Computed values

crystal & case & method & remark & minimum energy thermochemically required for the reaction at 0 K [eV] \\
\hline
gas-phase dissociative ionization e⁻ + EtNH2 → C2H5⁺ + NH2 + 2 e⁻ & parent molecule: ethylamine & ωB97M-V//ωB97X-D3(BJ) & - & 11.59 \\
reaction AlCl₂(PH₃)(g) + e⁻ → AlCl₂(g) + PH₃⁺(g) + 2e⁻ & - & B2GP-PLYP-D3(BJ)//ωB97X-D3(BJ) & not checked against measurements & 10.24 \\
the gas-phase dissociative ionization e⁻ + TiCl2(OEt) → TiCl(OEt)⁺ + Cl + 2 e⁻ & - & B2GP-PLYP-D3(BJ)//ωB97X-D3(BJ) & not checked against measurements & 11.75 \\
gas-phase electron-impact dissociative ionization e + BHF → BF⁺ + H + 2e & - & B2GP-PLYP-D3(BJ)//ωB97X-D3(BJ) & not checked against measurements & 13.00 \\
the gas-phase dissociative electron attachment e⁻ + SiMe2(OSiH3) → SiMe2⁻ + SiH3O & - & B2GP-PLYP-D3(BJ)//ωB97X-D3(BJ) & not checked against measurements & 4.26 \\
gas-phase electron-impact dissociative ionization e + BHBr → BBr⁺ + H + 2e & - & r2SCAN-D4//ωB97X-D3(BJ) & not checked against measurements & 12.37 \\
the gas-phase dissociative ionization e⁻ + POBr3 → PBr3 + O⁺ + 2 e⁻ & - & PBE0-D3(BJ)//ωB97X-D3(BJ) & not checked against measurements & 18.83 \\
gas-phase ion-pair formation e⁻ + TeMe(NHMe) → Te(NHMe)⁺ + CH3⁻ + e⁻ & - & r2SCAN-D4//ωB97X-D3(BJ) & not checked against measurements; a ground state's spin is unsure & 9.76 \\